{"formula": "MgZn7Se8", "sg": "F-43m, no. 216", "case": "Ir_Zn, ordered alloy, 4b site with 4 Se nearest neighbors at an average distance of 2.47 Å, chemical potentials set to those of the pure elements", "xc": "HSE06", "remark": "a hybrid suits this metal reservoir poorly; not checked against measurements", "formation energy ΔE_f with the Fermi level at the center of the bandgap [eV]": 3.33, "q minimizing the formation energy E_f(q) at E_F = E_g/2 above the VBM [e]": 0.00, "formation energy in the +2 charge state with the Fermi level at the valence band maximum [eV]": 2.44, "formation energy in the +1 charge state with the Fermi level at the valence band maximum [eV]": 2.64, "formation energy in the 0 charge state with the Fermi level at the valence band maximum [eV]": 3.33, "formation energy in the -1 charge state with the Fermi level at the valence band maximum [eV]": 5.64}
{"formula": "InAl3As4", "sg": "P-43m, no. 215", "case": "Pd_i, ordered alloy, chemical potentials referenced to the elemental phases", "xc": "rev-vdW-DF2 with HSE06 band edges", "remark": "a lower state may be missing; not checked against measurements", "formation energy ΔE_f with the Fermi level at the center of the bandgap [eV]": 0.76, "q minimizing the formation energy E_f(q) at E_F = E_g/2 above the VBM [e]": 0.00}
{"formula": "MgZn3Se4", "sg": "P-43m, no. 215", "case": "W_i, ordered alloy, chemical potentials referenced to the elemental phases", "xc": "r2SCAN with HSE06 band edges", "remark": "a lower state may be missing; not checked against measurements", "formation energy ΔE_f with the Fermi level at the center of the bandgap [eV]": 5.08, "q minimizing the formation energy E_f(q) at E_F = E_g/2 above the VBM [e]": 2}
{"formula": "luzonite Ga3AlAs4", "sg": "P-43m", "case": "In on Al's site, an ordered alloy, with the pure elements as reservoirs", "xc": "rev-vdW-DF2 with HSE06 band edges", "remark": "not checked against measurements", "formation energy ΔE_f with the Fermi level at the center of the bandgap [eV]": 0.87, "q minimizing the formation energy E_f(q) at E_F = E_g/2 above the VBM [e]": 0.00}
{"formula": "GaAl3P4", "sg": "P-43m, no. 215", "case": "Ag_Ga, ordered alloy, chemical potentials referenced to the elemental phases", "xc": "HSE06", "remark": "not checked against measurements", "formation energy ΔE_f with the Fermi level at the center of the bandgap [eV]": 2.92, "q minimizing the formation energy E_f(q) at E_F = E_g/2 above the VBM [e]": -1, "formation energy in the +1 charge state with the Fermi level at the valence band maximum [eV]": 3.22, "formation energy in the 0 charge state with the Fermi level at the valence band maximum [eV]": 3.37, "formation energy in the -1 charge state with the Fermi level at the valence band maximum [eV]": 4.08, "formation energy in the -2 charge state with the Fermi level at the valence band maximum [eV]": 5.29}
{"formula": "Ge4Se3S", "sg": "P-1", "case": "P on Ge's site, an ordered alloy, on the 2i site with 1 S + 2 Se neighbours at a mean 2.53 Å, with the pure elements as reservoirs", "xc": "HSE06", "remark": "not checked against measurements", "formation energy ΔE_f with the Fermi level at the center of the bandgap [eV]": 1.10, "q minimizing the formation energy E_f(q) at E_F = E_g/2 above the VBM [e]": 1, "formation energy in the +1 charge state with the Fermi level at the valence band maximum [eV]": 0.37, "formation energy in the -1 charge state with the Fermi level at the valence band maximum [eV]": 2.18}
{"formula": "1T-HfS2", "sg": "P-3m1, no. 164", "case": "Ag_i, chemical potentials referenced to the elemental phases", "xc": "HSE06", "remark": "a lower state may be missing; not checked against measurements", "formation energy ΔE_f with the Fermi level at the center of the bandgap [eV]": 0.08, "q minimizing the formation energy E_f(q) at E_F = E_g/2 above the VBM [e]": 1, "formation energy in the +1 charge state with the Fermi level at the valence band maximum [eV]": -0.85}
{"formula": "Al2SbAs", "sg": "P-4m2, no. 115", "case": "P_i, ordered alloy, chemical potentials referenced to the elemental phases", "xc": "r2SCAN+rVV10 with HSE06 band edges", "remark": "a lower state may be missing; not checked against measurements", "formation energy ΔE_f with the Fermi level at the center of the bandgap [eV]": 2.19, "q minimizing the formation energy E_f(q) at E_F = E_g/2 above the VBM [e]": 0.00}
{"formula": "Mg3CdTe4", "sg": "P-43m", "case": "interstitial Li, an ordered alloy, with the pure elements as reservoirs", "xc": "rev-vdW-DF2 with HSE06 band edges", "remark": "a lower state may be missing; not checked against measurements", "formation energy ΔE_f with the Fermi level at the center of the bandgap [eV]": -0.95, "q minimizing the formation energy E_f(q) at E_F = E_g/2 above the VBM [e]": 1}
{"formula": "GaAlSb2", "sg": "P-4m2", "case": "Cd on Al's site, an ordered alloy, with the pure elements as reservoirs", "xc": "rev-vdW-DF2 with HSE06 band edges", "remark": "not checked against measurements", "formation energy ΔE_f with the Fermi level at the center of the bandgap [eV]": 0.71, "q minimizing the formation energy E_f(q) at E_F = E_g/2 above the VBM [e]": -1}
{"formula": "CdTe", "case": "Cl_i, chemical potentials referenced to the elemental phases", "xc": "HSE06", "remark": "a lower state may be missing; not checked against measurements", "formation energy ΔE_f with the Fermi level at the center of the bandgap [eV]": 0.50, "q minimizing the formation energy E_f(q) at E_F = E_g/2 above the VBM [e]": -1, "formation energy in the +1 charge state with the Fermi level at the valence band maximum [eV]": -0.04, "formation energy in the -1 charge state with the Fermi level at the valence band maximum [eV]": 1.29}
{"formula": "Ga7AlAs8", "sg": "F-43m, no. 216", "case": "Mn_Al, ordered alloy, chemical potentials referenced to the elemental phases", "xc": "r2SCAN with HSE06 band edges", "remark": "not checked against measurements", "formation energy ΔE_f with the Fermi level at the center of the bandgap [eV]": 0.82, "q minimizing the formation energy E_f(q) at E_F = E_g/2 above the VBM [e]": -1}